Computed values

crystal & space group & method & result \\
\hline
ordered MoSSe0.5Te0.5 & No. 8 & r2SCAN+D3(BJ) & volume 20.6 Å³/atom \\
CaY3 intermetallic & No. 187 & LDA & density of states within about 0.2 eV of the Fermi level 1.898 states/eV per atom; mean Fermi velocity 1.446 10⁵ m/s \\